First-principles data

Task: estimate the scalar-relativistic r²SCAN result for an isolated pair of neutral Ar and In atoms (lowest electronic state found, positive if the In end is positive).
Answer: permanent dipole moment (PDM) at R = 2 Å -3.88 D, permanent dipole moment (PDM) at R = 2.2 Å -3.14 D, permanent dipole moment (PDM) at R = 2.4 Å -2.44 D, permanent dipole moment (PDM) at R = 2.6 Å -1.83 D, permanent dipole moment (PDM) at R = 2.8 Å -1.34 D and permanent dipole moment (PDM) at R = 3 Å -0.96 D

Task: estimate the PBE0-D3(BJ)//ωB97X-D3(BJ) result for dissociative ionization of gaseous H<sub>2</sub>SO<sub>4</sub> by electron impact to give SO<sub>2</sub>(OH) + OH⁺ + 2 e⁻ (parent molecule: sulfuric acid) (remark: not checked against measurements).
Answer: reaction threshold energy from thermochemistry at 0 K 16.69 eV

Task: estimate the HSE06 on r²SCAN geometries result for an O atom (bonded to 2 In and 1 Ga; 3.39 Å from the defect) at an O vacancy holding one H (charge -1; as H on metal; the missing O was bonded to 1 In, 1 Ga and 1 Zn; nearest metals Zn at 1.6 Å, Ga at 2.0 Å, In at 2.5 Å, Ga at 3.2 Å and Zn at 3.7 Å) in low-density a-InGaZnO<sub>4</sub> (ρ = 4.75 g/cm³) (remark: such values missed their lab check; a learned potential made the glass; metals trap two of the electrons, and in HSE06 such forms are almost never as stable as charge +1).
Answer: ¹⁷O QCC (C_Q) 5.95 MHz

Task: estimate the r²SCAN + spin-orbit coupling + Boltzmann transport result for alpha-MoSi<sub>2</sub> (remark: the same calculation in r2SCAN missed its lab check).
Answer: electron mean free path λ along a at 295 K, from the ρλ product and the phonon-limited resistivity 35.7 nm, electron mean free path λ along c at 295 K, from the ρλ product and the phonon-limited resistivity 41.0 nm, a-axis electron mean free path at 295 K (current-weighted average) 38.0 nm and current-weighted electron MFP along c at 295 K 42.0 nm

Q: What does ωB97M-V//ωB97X-D3(BJ) give for loss of F⁻ from gaseous HfOF<sub>2</sub>⁻ to give HfOF (remark: not checked against measurements)?
A: The E<sub>diss</sub> at 0 K is 4.91 eV.

Task: estimate the rev-vdW-DF2//r²SCAN+rVV10 result for the reaction O(surface) + 2 HCl(g) → 2 Cl(surface) + H2O(g) on siloxane-bridged (0001) surface of α-quartz SiO<sub>2</sub>, initially bare, after substitution of 2 Cl for each of 0.7 O atoms per nm² (1.44 nm² cell) (remark: not checked against measurements).
Answer: mean differential reaction energy over the range from zero to this coverage 0.26 eV

Task: estimate the HSE06 ΔSCF on r²SCAN geometries result for a pair made of a N vacancy and a Mg-on-Al substitution in AlN (charge 0, atom: N with 3 Al at 1.84 to 1.85 Å and 1 Mg at 2.01 Å, 2.0 Å from the defect) (remark: such values missed their lab check).
Answer: N 1s core-level binding energy shift from the defect-free crystal -0.72 eV

Q: What does GGA-PBEsol give for C interstitial at the asymmetric Σ75 (3 -4 0)/(2 -11 10) grain boundary in fcc Rh (misorientation 52.2°) (site ranked 17 of 141 from the most stable by a learned potential, 0.92 solute atoms per nm²) (remark: not checked against measurements)?
A: The segregation energy vs. lowest-energy bulk site in Rh (E<sub>seg</sub> < 0: bound) is -0.59 eV.

Q: What does HSE give for a pair made of a C substitutional and an Au substitutional in Si (net spin 0 μB at charge +1 and 1 μB at charge 0) (remark: such barriers missed their lab check, and real ones can be far lower)?
A: The Marcus activation energy for electron capture by the defect in charge state +1 is 1.46 eV, the classical hole capture barrier at charge 0 from the configuration coordinate diagram is 0.08 eV and the activation barrier for capture of a hole at charge 0, Marcus model is 0.06 eV.

Task: estimate the HSE result for a Se-on-O substitution in monoclinic Ga<sub>2</sub>O<sub>3</sub> (on the 4i site with 3 Ga neighbours at a mean 1.91 Å) (remark: the host's gap may be too narrow).
Answer: charge-state transition level (4+/2+) referenced to the VBM 1.25 eV, charge-state transition level (4+/2+) under the CBM 2.97 eV, charge-state transition level (2+/0) referenced to the VBM 1.70 eV and charge-state transition level (2+/0) under the CBM 2.53 eV

Task: estimate the rev-vdW-DF2 result for ring ligand detachment from adsorbed Co(cyclo[C(CHCH<sub>3</sub>)CHCHCHCH]) to form Co* and cyclo[C(CHCH<sub>3</sub>)CHCHCHCH]* on the mixed Al–Co termination of CoAl(110) (remark: this method missed its lab check; the program warned about an electronic state; the barrier may be far too high, as the path may not begin at the reactant's lowest pose).
Answer: transition-state energy relative to the adsorbed reactant 0.93 eV

Q: What does r²SCAN give for a Zn atom (with a share of the trapped electrons; neighbours O at 1.90, 2.03 and 2.14 Å; nearest metal In at 2.45 Å; 2.64 Å from the defect) at interstitial H (charge -1; as a hydroxyl; nearest metals Ga at 2.5 Å, Zn at 2.6 Å, Zn at 2.6 Å, In at 2.6 Å and Zn at 2.7 Å) in amorphous In-Ga-Zn-O (In:Ga:Zn = 1:1:4) (remark: a learned potential made the glass; it may ionize in a larger cell; metals trap two of the electrons, and in HSE06 such forms are almost never as stable as charge +1)?
A: The defect-induced increase in the s-electron population of the atom's sphere is 0.11.

Q: What does scalar-relativistic Hartree-Fock give for an isolated system of one neutral nitrogen atom and one neutral chlorine atom (lowest electronic state found, relative to the separate atoms) (remark: not checked against measurements)?
A: The interaction potential at an internuclear distance of 1.4 Å is 0.396 eV.

Q: What does r²SCAN ΔSCF on r²SCAN+rVV10 geometries give for an N atom (in C6H17N3Si; bonded to 2 C and Si, and to W of the surface; N-C 1.47 to 1.48 Å, N-Si 1.85 Å, N-surface W 2.31 Å) of reacted SiH(NMe2)3 (split into C6H18N3Si (on W) and H (on W)) on bare W(110) (coverage 0.88 per nm²) (remark: its lab check passed, but had no case like this; other products may be lower)?
A: The binding energy E<sub>b</sub> of the nitrogen 1s level with respect to the Fermi energy after calibration to one experimental line is 399.10 eV.

Q: What does ωB97M-V//r²SCAN+rVV10 give for SiCl<sub>4</sub> on hydroxylated w-ZnO(0001) with 5.6 bridge-bonded OH per nm² (coverage 0.92 per nm², intact) (remark: not checked against measurements; the slab has an unscreened polarization field; at best metastable, as a reacted form is lower in r2SCAN+rVV10; a bond of the surface opens)?
A: The adsorption energy, negative when adsorption is favourable is -1.85 eV.

Task: estimate the RPBE on rescaled r²SCAN geometries result for an isolated 3.1 nm thick (100) slab of cubic Au (Fm-3m) (15 atomic layers, 300 K, current along [011]) (remark: not checked against measurements).
Answer: ballistic conductance per unit width at E − E<sub>F</sub> = -0.2 eV 34.1 G₀/nm, ballistic conductance per unit width at E − E<sub>F</sub> = -0.1 eV 34.5 G₀/nm, ballistic conductance per unit width at E − E<sub>F</sub> = +0.1 eV 34.6 G₀/nm and ballistic conductance per unit width at E − E<sub>F</sub> = +0.2 eV 34.8 G₀/nm

Task: estimate the r²SCAN+rVV10 result for free-standing TiO<sub>2</sub> in the rutile structure (P42/mnm, (110) slab, thickness = 4 cation layers) (in-plane lattice relaxed, with areas as cut, bare) (remark: not checked against measurements).
Answer: mean cation q<sub>Bader</sub> (cation layer 1 from the surface, two-face average) 2.31 e and mean cation q<sub>Bader</sub> (cation layer 2 from the surface, two-face average) 2.34 e

Q: What does PBE0-D3(BJ) give for the gas-phase reaction In(NMe2)2(OiPr) → In(NMe2)2 + OiPr (remark: not checked against measurements)?
A: The ΔH<sub>diss</sub>(298 K) of the bond is 280.3 kJ mol⁻¹ and the reaction entropy change at 298 K, 1 bar is 181 J/(mol K).

Task: estimate the RPBE on r²SCAN geometries result for the recoil ejection of GeH from the surface of H-terminated Si<sub>0.5</sub>Ge<sub>0.5</sub>(100)-(2×1) (one H per dimer atom) (kick along the outward normal to the group GeH as a whole, which has 2 Ge-Ge and 1 Ge-Si bonds to the surface and whose Ge lies 1.45 Å below the highest atom, 1.22 nm² cell at 0 K) (remark: not checked against measurements).
Answer: unrelaxed removal energy of neutral GeH (all atoms fixed) 5.15 eV

Q: What does rev-vdW-DF2//r²SCAN+rVV10 give for the reaction Zn* + NMe3(g) → Zn(NMe3)* at a top Zn atom (originally bonded to 4 Cl) on δ-ZnCl2(100) (1.82 nm² cell) (remark: not checked against measurements)?
A: The reaction energy ΔE for taking up the ligand is -0.82 eV.

Task: estimate the GGA-PBEsol result for Cl at the Σ5 symmetric tilt grain boundary with [001] tilt axis and (210) GB plane in bcc Mo (one solute atom per 0.89 nm²) (remark: only its sign in r2SCAN was checked against measurements).
Answer: Rice-Wang change in cleavage work per impurity atom (negative when embrittling), impurity left in place on cleavage -3.55 eV

Q: What does r²SCAN give for the monoclinic polymorph of ZrO<sub>2</sub> (space group P21/c) (clamped to the polar phase's (111) plane at +3% biaxial strain, in its own lowest orientation) (remark: not checked against measurements)?
A: The mean static k value at fixed strain is 22.0, the static permittivity normal to the film at fixed strain, with its long axis at about 55° to the film's normal, its twofold axis at about 55° to the film's normal and the normal within its obtuse angle is 22.1, the ⟨ε<sub>∞</sub>⟩ is 4.99, the minimum principal static dielectric constant (clamped, constant strain) is 17.7, the middle principal static relative permittivity at fixed strain is 23.1 and the largest eigenvalue of the static dielectric tensor at fixed strain is 25.0.

Task: estimate the r²SCAN+rVV10 result for lanthanum and tungsten co-doped Hf<sub>0.5</sub>Zr<sub>0.5</sub>O<sub>2</sub>, monoclinic P21/c polymorph, 12.5% and 6.25% of cation sites respectively (stress-free, one quasi-random Hf13Zr13La4W2O64 cell) (remark: the monoclinic phase is strongly distorted).
Answer: effective number of nearest neighbors of W 5.7, average length of bonds to W 1.911 angstrom, effective number of nearest neighbors of O 2.9 and average length of bonds to O 2.106 angstrom

Task: estimate the ωB97M-V/SMD//B3LYP-D4 result for the Si–N bond-breaking reaction between HF<sub>2</sub>⁻ and a cluster mimicking silicon nitride (Si(NHSiH<sub>3</sub>)(OH)<sub>2</sub>-NHSiH<sub>3</sub>) under aqueous conditions (3 further explicit waters, etchant at 1 mol/L, associative path) (remark: this method missed its lab check).
Answer: relative Gibbs energy of the pre-reactive complex (25 °C, separated reactants as zero) 10.4 kJ mol⁻¹, activation free energy from the separated reactants to the first transition state (Si–F bond formation) at 25 °C 54.4 kJ mol⁻¹, G<sub>rel</sub> of the intermediate (adduct, 25 °C, separated reactants as reference) 1.9 kJ mol⁻¹, free energy of the second transition state (Si–N bond breaking) relative to the isolated reactants at 25 °C 5.4 kJ mol⁻¹ and G<sub>rel</sub> of the product complex (25 °C, reference: infinitely separated reactants) -11.5 kJ mol⁻¹

Task: estimate the HSE result for C on N's site in BN (F-43m) (in its lowest form at each charge) (remark: not checked against measurements).
Answer: diagonal component of the isotropic elastic dipole tensor, P<sub>11</sub> = P<sub>22</sub> = P<sub>33</sub> (charge state +1, E<sub>F</sub> at VBM, positive for lattice expansion) 8.3 eV

Q: What does r²SCAN+rVV10 give for Al substituting for Ti at the coincidence interface of C54 TiSi2(001) with two sheets of graphene (substituting on the most compressed Ti site, one solute atom per 0.59 nm², matched at 1:4 surface cells, rotated by 0.1°, graphene strained by -2.8% and -3.4%, with a the shortest axis and c the longest) (remark: not checked against measurements; an idealized interface, with no sites tried inside the graphene)?
A: The segregation energy relative to a substitutional site in bulk TiSi<sub>2</sub> (negative = favorable segregation) is 0.00 eV.

Q: What does HSE06 (partly with r²SCAN force constants) + T-matrix and Boltzmann transport give for an Al-on-C substitution in 3C-SiC (F-43m) (charge +1, 2 unpaired electrons, no free-carrier scattering, 1e20 defects/cm³) (remark: the same calculation in r2SCAN missed its lab check on dopants that give free carriers; the defect's scattering is probably a little low; leaves out scattering by the defect's spin or reorientation; may not be converged in the phonon mesh; rough, as its electronic state depends on the k-points)?
A: The 300 K lattice thermal conductivity with phonon MFPs boundary-limited to 20 nm is 26.3 W/(m K), the 300 K lattice thermal conductivity with phonon MFPs boundary-limited to 100 nm is 51.4 W/(m K) and the 300 K lattice thermal conductivity with phonon MFPs boundary-limited to 1000 nm is 82.8 W/(m K).

Task: estimate the RPBE + transition-state theory with r²SCAN vibrations result for the Si adatom on the CsCl-type RuSi(210) surface with Si termination (ideal cut, lowest-energy termination) (remark: the same calculation in r2SCAN missed its lab check on pure metals' adatoms; this ideal face wouldn't be stable in equilibrium).
Answer: log10[D<sub>d</sub> (cm²/s)] along [001] at T = 300 °C -9.0

Task: estimate the detailed balance with unit sticking on rev-vdW-DF2 result for HF adsorbed on Si-terminated C54-TiSi2(111) (remark: this method missed its lab check on binding energies).
Answer: log₁₀ of the desorption rate coefficient in s⁻¹ at 200 °C 11.9, log₁₀ of the desorption rate coefficient in s⁻¹ at 300 °C 12.1 and log₁₀ of the desorption rate coefficient in s⁻¹ at 400 °C 12.3

Q: What does ωB97M-V//r²SCAN+rVV10 give for oxygen adatom on the clean GaSb (110) surface (coverage 0.63 per nm²) (remark: the same calculation in r2SCAN+rVV10 missed its lab check)?
A: The adsorption energy, negative when adsorption is favourable is -4.63 eV and the adsorption energy per half O<sub>2</sub> molecule consumed, free O<sub>2</sub> as reference is -1.95 eV.

Q: What does r²SCAN give for an In atom (bonded to 4 O; 2.67 Å from the defect) at interstitial H (charge -1; as a hydroxyl; nearest metals Zn at 2.4 Å, Zn at 2.4 Å, Zn at 2.6 Å, In at 2.6 Å and In at 2.7 Å) in amorphous In-Ga-Zn-O (In:Ga:Zn = 3:1:2) (remark: not checked against measurements; a learned potential made the glass; it may ionize in a larger cell; metals trap two of the electrons, and in HSE06 such forms are almost never as stable as charge +1; without the cell's charged background, about 0.2 eV higher per unit of positive charge; with the core hole its sign may differ)?
A: The initial-state In 1s core-level binding energy shift relative to the In average in the defect-free film is 0.63 eV and the initial-state In 1s core-level shift (CLS) from the same atom's binding energy in the pristine structure is 0.13 eV.

Q: What does GGA-PBEsol give for a H interstitial in corundum (Al<sub>2</sub>O<sub>3</sub>) (charge +1)?
A: The shortest H–O interatomic distance is 1.03 angstrom, the radial force constant of the shortest H–O pair is 26.7 eV/Å², the interatomic distance r_H–O (2nd nearest O) is 1.65 angstrom, the H–O stretching force constant for the 2nd nearest O atom is -2.2 eV/Å², the shortest H–Al interatomic distance is 2.01 angstrom and the radial force constant of the shortest H–Al pair is 3.7 eV/Å².